First-principles data

Formula & Space group & Method & Mn–Pd nearest-neighbor distance [Å] & Mg–Pd nearest-neighbor distance [Å] & Shortest Pd–Pd distance [Å] \\
\hline
MgMn2Pd9 & P4/mmm & r2SCAN & 2.75 & 2.76 & 2.76 \\